DFT results

Crystal, Symmetry, System, Method, Lattice constant a [Å], Lattice constant c [Å], Mean distance from the doped site to its 11 nearest neighbours [Å], Change in volume per atom [%]
Hf6RuGa2, P-62m, "Pb substituting for Ga, 1 in 6", r²SCAN, 7.880, 3.334, 3.092, 1.789